First-principles data

## α-cristobalite SiO2(101) with 4.9 single silanols per nm², band of the O-H stretch of weakly hydrogen-bonded OH bonded to Si (the lower in wavenumber of 2 such; one mode per cell) at the reacting site before the step O-H* + Si(nPr)Cl3 → O-SiCl3* + C3H8, 1.6 nm² cell
PBEsol results
remark: such values missed their lab check in r2SCAN+rVV10
harmonic wavenumber: 3493 cm-1

## β-Si3N4(0001) covered with NH2 (6.0 nm⁻²) and NH (6.0 nm⁻²), band of the antisymmetric deformation of CH3 bonded to N (8 modes per cell) at the reacting site before the step N-Hf(NH2)(NMe2)2* + NH3 → N-Hf(NH2)2(NMe2)* + HNMe2 (earlier: Hf(NMe2)4 binds at N-H and loses NMe2 as HNMe2, then NH3 replaces the grafted group's NMe2 with NH2, releasing HNMe2), slab model with a cell area of 1.5 nm²
PBEsol results
remark: such values missed their lab check in r2SCAN+rVV10
harmonic wavenumber (intensity-weighted mean): 1406 cm-1

## wurtzite GaN, (F_i–B_Ga) defect complex, charge 0, C1 but nearly Cs symmetry, local vibrational mode: the 6th highest of 7, in a phonon gap
r2SCAN results
remark: its lab check passed, but had no case like this
harmonic wavenumber: 443 cm-1
harmonic wavenumber (¹⁰B in place of ¹¹B at the defect's B): 446 cm-1
harmonic wavenumber (¹⁵N in place of ¹⁴N at an N 1.63 Å from the defect's B): 438 cm-1

## a-InGaZnO4 terminated by OH at an areal density of 6.9 nm⁻², band of the Zn-O stretch of OH bonded to two Zn (one mode per cell) at the reacting site after the step O-AlCl2* + H2O → O-AlCl(OH)* + HCl (earlier: AlCl3 monomer binds at O-H and loses Cl as HCl), slab model with a cell area of 1.2 nm²
rev-vdW-DF2 results
remark: such values missed their lab check in r2SCAN+rVV10; one small patch, and a learned potential made the glass; the product may have lower forms; less sure, as it couples to atoms that were held
harmonic wavenumber: 376 cm-1

## 4H-SiC, (O_i–Al_Si) defect complex, 4H polytype, charge +1, Cs symmetry, local vibrational mode: the 3rd highest of 4, mainly a stretch of Si-O, in a phonon gap
r2SCAN results
remark: its lab check passed, but had no case like this
harmonic wavenumber: 686 cm-1
harmonic wavenumber (¹⁸O in place of ¹⁶O at the defect's O): 680 cm-1
harmonic wavenumber (¹³C in place of ¹²C at a C 1.97 Å from the defect's Al): 681 cm-1

## hydroxylated α-Al2O3(1-102) (4.1 terminal OH/nm², 4.1 bridging OH/nm²), band of the O-H stretch of OH bonded to Al (one mode per cell) at the reacting site after the step O-H* + HfCl4 → O-HfCl3* + HCl, slab model with a cell area of 1.2 nm²
PBEsol results
remark: such values missed their lab check in r2SCAN+rVV10; the product may have lower forms
harmonic wavenumber: 3744 cm-1

## bare Cu(111) surface, band of the symmetric C-H stretch of CH3 bonded to N (2 modes per cell) at the reacting site after the step SiMe3(NMe2) → SiMe3* + NMe2*, slab model with a cell area of 0.9 nm²
PBEsol results
remark: such values missed their lab check in r2SCAN+rVV10; the product may have lower forms
harmonic wavenumber (intensity-weighted mean): 2796 cm-1

## hydroxylated m-HfO2(-111) with 2.3 terminal and 2.3 bridging OH groups per nm², band of the Hf-O stretch of OH bonded to two Hf (mixed with the Hf-F stretch of F bonded to Hf and W; the higher in wavenumber of 2 such; one mode per cell) at the reacting site after the step O-H* + WF6 → O-WF5* + HF, slab model with a cell area of 1.3 nm²
r2SCAN+rVV10 results
remark: such values missed their lab check in r2SCAN+rVV10; other bonds also changed, which the equation doesn't show; the product may have lower forms; less sure, as it couples to atoms that were held
harmonic wavenumber: 510 cm-1
harmonic wavenumber with D in place of H: 494 cm-1

## diamond-cubic Ge (Fd-3m), B on Ge's site next to interstitial O, at the measured lattice, charge -1, C1 but nearly Cs symmetry, local vibrational mode: the 3rd highest of 5, mainly a stretch of Ge-B
HSE06 results
harmonic wavenumber (64-site cell, one k-point): 558 cm-1

## AlN(10-10) surface with each top-layer Al capped by one NH2 and each top-layer N by one H, band of the Hf-N stretch of N bonded to two C and Hf (mixed with the rock of CH3 bonded to N; rock of CH3 bonded to C; one mode per cell) at the reacting site after the step N-H* + Hf(NEtMe)4 → N-Hf(NEtMe)3* + HNEtMe, slab model with a cell area of 0.9 nm²
r2SCAN+rVV10 results
remark: noisy force constants; the product may have lower forms
harmonic wavenumber: 558 cm-1
harmonic wavenumber with D in place of H: 482 cm-1

## bare Mo(110) surface, band of the symmetric C-H stretch of CH3 bonded to three Mo (one mode per cell) at the reacting site after the step AlMe2(OiPr) → AlMe(OiPr)* + Me*, slab model with a cell area of 1.1 nm²
r2SCAN+rVV10 results
remark: such values missed their lab check in r2SCAN+rVV10; the product may have lower forms
harmonic wavenumber: 2727 cm-1
anharmonic wavenumber (Morse estimate): 2584 cm-1
harmonic wavenumber with D in place of H: 1965 cm-1

## bare Ru(0001) surface, band of the skeletal bend at W bonded to five F and three Ru (mixed with the Ru-F stretch of F bonded to Ru and W; the lower in wavenumber of 2 such; one mode per cell) at the reacting site after the step WF6 → WF5* + F*, slab model with a cell area of 1.0 nm²
rev-vdW-DF2 results
remark: such values missed their lab check in r2SCAN+rVV10; the product may have lower forms
harmonic wavenumber: 311 cm-1